{"compound": "a-In–Ga–Zn–O with cation ratio In:Ga:Zn = 1:3:2", "system": "O atom (bonded to 2 In and 1 Zn at 1.92 to 2.11 Å), defect-free, melt-quenched sample 5", "method": "HSE06 on r2SCAN geometries", "remark": "such values missed their lab check; a learned potential made the glass", "quadrupole coupling C_Q of ¹⁷O [MHz]": 5.58}
{"compound": "a-In–Ga–Zn–O with cation ratio In:Ga:Zn = 2:1:3", "system": "O atom (bonded to 1 Ga and 3 Zn at 1.88 to 2.06 Å), defect-free, melt-quenched sample 1", "method": "r2SCAN with semicore states", "remark": "such values missed their lab check; a learned potential made the glass", "quadrupole coupling C_Q of ¹⁷O [MHz]": -1.50}
{"compound": "amorphous In-Zn oxide (In:Zn = 1:3)", "system": "O atom (bonded to 1 In and 3 Zn; 3.51 Å from the defect) at interstitial H (charge -1; as H on metal; nearest metals Zn at 1.7 Å, Zn at 1.7 Å, Zn at 2.9 Å, In at 2.9 Å and Zn at 3.1 Å)", "method": "LAK on r2SCAN geometries", "remark": "such values missed their lab check; a learned potential made the glass; usually not the lowest form at this charge", "quadrupole coupling C_Q of ¹⁷O [MHz]": 3.17}
{"compound": "amorphous InGaZnO4 with a low mass density of 5.53 g cm⁻³", "system": "O atom (bonded to 3 In and 1 Zn; 3.33 Å from the defect) at interstitial H (charge -1; as H on metal; nearest metals In at 1.8 Å, In at 2.0 Å, In at 3.3 Å, Zn at 3.4 Å and Ga at 3.4 Å)", "method": "LAK on r2SCAN geometries", "remark": "such values missed their lab check; a learned potential made the glass; usually not the lowest form at this charge", "quadrupole coupling C_Q of ¹⁷O [MHz]": 3.50}
{"compound": "a-GaZnO (Ga:Zn = 1:1)", "system": "O atom (bonded to 1 Ga and 3 Zn; 3.01 Å from the defect) at interstitial H (charge -1; as H on metal; nearest metals Ga at 1.6 Å, Zn at 2.4 Å, Ga at 3.0 Å, Ga at 3.2 Å and Zn at 3.3 Å)", "method": "HSE06 on r2SCAN geometries", "remark": "such values missed their lab check; a learned potential made the glass; usually not the lowest form at this charge", "quadrupole coupling C_Q of ¹⁷O [MHz]": 3.24}
{"compound": "a-In–Ga–Zn–O with cation ratio In:Ga:Zn = 2:3:1", "system": "O atom (bonded to 2 In and 1 Ga at 1.87 to 2.09 Å), defect-free, melt-quenched sample 1", "method": "r2SCAN with semicore states", "remark": "such values missed their lab check; a learned potential made the glass", "quadrupole coupling C_Q of ¹⁷O [MHz]": 5.67}
{"compound": "a-In–Ga–Zn–O with cation ratio In:Ga:Zn = 1:1:4", "system": "O atom (bonded to 1 In, 1 Ga and 2 Zn at 1.87 to 2.33 Å), defect-free, melt-quenched sample 4", "method": "HSE06 on r2SCAN geometries", "remark": "such values missed their lab check; a learned potential made the glass; the sign means little, as η is near 1", "quadrupole coupling C_Q of ¹⁷O [MHz]": 2.94}
{"compound": "a-InGaO (In:Ga = 3:1)", "system": "O atom (bonded to 4 In; 3.41 Å from the defect) at an O vacancy (charge 0; the missing O was bonded to 3 In; nearest metals In at 1.7 Å, In at 2.0 Å, In at 2.1 Å, In at 3.7 Å and In at 3.7 Å)", "method": "LAK on r2SCAN geometries", "remark": "such values missed their lab check; a learned potential made the glass; the structure isn't a minimum in HSE06; it may ionize in a larger cell", "quadrupole coupling C_Q of ¹⁷O [MHz]": -1.21}